DFT results

ZnCu2SiSe2S2 [C2, monoclinic] was studied in r²SCAN, where its density equals 4.72 g/cm³, its energy above competing phases equals 9 meV/atom and its cohesive energy equals 3.69 eV/atom.